Calculations on an O atom (bonded to 1 In and 3 Zn; 3.15 Å from the defect) at interstitial H (charge -1; as a hydroxyl; nearest metals In at 2.5 Å, Ga at 2.5 Å, Ga at 2.6 Å, Zn at 2.6 Å and In at 3.1 Å) in amorphous InGaZnO4 of low density (5.53 g/cm³) with DFT (r2SCAN) (remark: such values missed their lab check; a learned potential made the glass; metals trap two of the electrons, and in HSE06 such forms are almost never as stable as charge +1; includes a lasting rearrangement of the glass) yield a nuclear quadrupole coupling constant C_Q of ¹⁷O of 2.32 MHz and an asymmetry ηQ of the quadrupole coupling tensor of 0.63.